Computed values

Formula	Space group	Functional	Result
Ba₂Pt₄Ga₃Si	P4̄m2	r2SCAN	Ba 5d partial density of states at the Fermi level per eV per Ba atom 0.51; Pt 5d partial density of states at the Fermi level per eV per Pt atom 0.35; Ga 4s partial density of states at the Fermi level per eV per Ga atom 0.088; Ga 4p partial density of states at the Fermi level per eV per Ga atom 0.47; Si 3p partial density of states at the Fermi level per eV per Si atom 0.77
NiPd4Zn5	P4/mmm	r2SCAN	imaginary part of the interband dielectric function at 0.5 eV 42; imaginary part of the interband dielectric function at 0.75 eV 21; imaginary part of the interband dielectric function at 1 eV 13; imaginary part of the interband dielectric function at 1.25 eV 12; imaginary part of the interband dielectric function at 1.5 eV 12; imaginary part of the interband dielectric function at 2 eV 10
CeRhAl₄Si₂	P4/mmm	r2SCAN	net spin moment 0.0 μB/atom
Ta₃Rh₂Pt₃	Immm	r2SCAN	ratio of absorption cross-section to particle volume for a small sphere suspended in water at wavelengths of 400 to 700 nm 10 μm²/μm³; ratio of absorption cross-section to particle volume for a small sphere suspended in water at wavelengths of 700 to 1350 nm 4.9 μm²/μm³
Na₂Yb₂B₂TeO₁₀	P2₁/c	r2SCAN	net spin moment 0.0 μB/atom
La4AuPTe2	P2/m	r2SCAN+rVV10	CIE L* 55; a* (CIELAB colour) 0.00; color parameter b* -6; CIELAB chroma 6
CeEuP₂	R3̄m	r2SCAN+rVV10	reflectance at a wavelength of 450 nm 36 %; reflectance at a wavelength of 550 nm 40 %; reflectance at a wavelength of 633 nm 43 %; reflectance at a wavelength of 650 nm 42 %
FePS	Pmn2₁	r2SCAN	Vzz at the Fe nucleus -8.85 ×10²¹ V/m²; electric field gradient asymmetry η at the iron nucleus 0.66; Vzz at the P nucleus 9.20 ×10²¹ V/m²; electric field gradient asymmetry η at the phosphorus nucleus 0.82; Vzz at the S nucleus 7.87 ×10²¹ V/m²; electric field gradient asymmetry η at the sulfur nucleus 0.03